DFT results

Q: What does r2SCAN give for Lu at the Mg position in spinel GeMg2O4 (1 in 8)?
A: The energy of substitution is 0.9 eV.

Task: estimate the HSE12s result for a neutral Mn vacancy in MnAu4Al2 (I4/mmm) (28-atom cell).
Answer: near-Fermi-level density of states (DOS, window half-width ≈ 0.4 eV) 0.312 states/eV per atom, degree of spin polarisation around EF 0.23 % and highest spin magnetic moment among all atomic sites 4.505 μ_B